- a 5-layer stack of WSe2 in AbA CaC BcB CbC BcB stacking, sites lettered from the bottom, anions in capitals: r2SCAN+rVV10 (remark: not checked against measurements) computed E_gap 1.22 eV
- Hf-doped rutile TiO2 (4 Hf replacing Ti in 8 formula units), one quasirandom arrangement, vanishing stress tensor, sp. gr. Cm: HSE06 on r2SCAN+rVV10 geometries (remark: not checked against measurements) computed E_gap 3.99 eV